Computed values

With DFT-PBEsol, we obtain for cubic rhodium aluminide (P2₁3, no. 198) (lattice fixed to that of PdAl) a G_H of 76.77 GPa, an aggregate Young's modulus Y (VRH) of 198.1 GPa, a single-crystal elastic constant C11 of 254.4 GPa, a single-crystal elastic constant C12 of 109.0 GPa, a single-crystal elastic constant C44 of 79.63 GPa and a Poisson's ratio (Voigt–Reuss–Hill average) of 0.290.

Calculations on trigonal Cu₂PtTe₆ (P3̄1m, no. 162) with DFT-r2SCAN yield a cell volume per atom of 24 Å3/atom.

Calculations on orthorhombic ordered In₀.₆Ga₀.₄P₀.₄As₀.₆ (Imm2, no. 44) with DFT-r2SCAN yield a hole effective mass (harmonic mean over directions) of 0.113 m_e.

With GLLB-SC, we obtain for tetragonal yttrium tantalate (P4̄m2, no. 115) (external pressure of 5 GPa) (remark: doubtful) an effective mass of electrons of 1.06 m_e.